Crystal	System	Functional	Remark	Enthalpy at 298 K with respect to the infinitely separated reactants [kJ mol⁻¹]
entrance-channel complex of the protolysis Al(CH3)2Cl(g) + (CH3)2NNH2(g) → Al(CH3N(CH3)NH)(CH3)Cl(g) + CH4(g)	multiplicity: singlet	PW6B95-D3(BJ)//ωB97X-D3(BJ)	not checked against measurements	-128.7